First-principles data

HSE06 run on LiCuMg2O4 (space group C2/c) finished: computed least direct gap = 2.07 eV, computed band gap with spin-orbit coupling = 1.99 eV